{"formula": "Pt-Ru compound PtRu3", "sg": "Pmmm", "xc": "PBEsol", "theoretical bandgap [eV]": 0.00}
{"formula": "Si3GeO8", "sg": "Immm", "xc": "PBE", "theoretical bandgap [eV]": 3.87}